Computed values

compound & symmetry & functional & volume-specific absorption cross-section σ$_{abs}$/V of a small sphere in H₂O (400–700 nm) [μm²/μm³] & volume-specific absorption cross-section σ$_{abs}$/V of a small sphere in H₂O (700–1350 nm) [μm²/μm³] \\
\hline
CoNi2Pd & R3m & DFT (r2SCAN) & 13 & 3.0 \\
CaBi2NbO8 & Cmmm & DFT (r2SCAN) & 5.9 & 10 \\
La4YTe5 & I4/mmm & r2SCAN+rVV10 & 20 & 23 \\
Sc8P3Se4 & C2/m & DFT (r2SCAN) & 19 & 13 \\
Ta8WMo2 & C2/m & DFT (r2SCAN) & 13 & 5.1 \\
monoclinic Sn$_{3}$IrLa$_{2}$ & Cm & DFT (r2SCAN) & 15 & 4.7 \\
orthorhombic CuHf$_{2}$Ge$_{4}$ & Cmcm & DFT (r2SCAN) & 12 & 4.0 \\
hexagonal RhSc$_{2}$Si$_{3}$ & P6$_{3}$/mmc & DFT (r2SCAN) & 13 & 4.5 \\